Simulation summary

4H-SiC, B_C, 4H polytype, charge 0, spin 1/2, on the quasi-cubic site of C, about C1 symmetry, nucleus: Si with 3 C at 1.89 to 1.90 Å and 1 B at 1.92 Å, 1.92 Å from the atom with the most spin, mean of 2 alike; DD-PBE0 on HSE06 geometries (remark: the isotropic part lacks core polarization); Si-29 contact hyperfine constant 18.5 MHz; anisotropic HF interaction constant b for ²⁹Si (defined by A∥ = a + 2b) 0.32 MHz
c-Si, Co_Si, charge 0, spin 1/2, about C3v symmetry, nucleus: Si with 4 Si at 2.35 to 2.36 Å, 5.91 Å from the atom with the most spin, mean of 3 alike; r2SCAN on HSE06 geometries (remark: not fully relaxed; may be spin-contaminated; the isotropic part lacks core polarization); Si-29 contact hyperfine constant -17.1 MHz; anisotropic HF interaction constant b for ²⁹Si (defined by A∥ = a + 2b) -2.47 MHz